DFT (r2SCAN) run on Ge2 Mn1 V1 Zr2 (space group P4̄m2, #115), copper incorporated on the manganese sublattice (Cu_{Mn}), 1 in 4 (remark: doubtful) finished: substitution energy = 0.92 eV
DFT (r2SCAN) run on Rh2ZnB (space group Cmcm), (110) surface, 8.4 Å film finished: mean nearest-neighbor separation = 2.191 Å, extent of the slab's atomic coordinates along the surface normal = 7.370 Å, minimum interatomic distance = 2.007 Å